Computed values

PBEsol (partly with r2SCAN force constants) + T-matrix and Boltzmann transport run on ZnInGaO₄ (IGZO) (R3m), As_{Zn}, ordered model, charge +1, no free-carrier scattering, 1e20 defects/cm³, averaged over directions (remark: the same calculation in r2SCAN missed its lab check on dopants that give free carriers; the defect's scattering is probably a little low; the real, disordered material conducts heat much less well; rough, as it relaxed to another structure than r2SCAN's; that move may be an artifact of one k-point) finished: lattice thermal conductivity κL at 300 K for a boundary mean free path of 20 nm = 4.44 W m⁻¹ K⁻¹, lattice thermal conductivity κL at 300 K for a boundary mean free path of 100 nm = 6.65 W m⁻¹ K⁻¹, lattice thermal conductivity κL at 300 K for a boundary mean free path of 1000 nm = 9.74 W m⁻¹ K⁻¹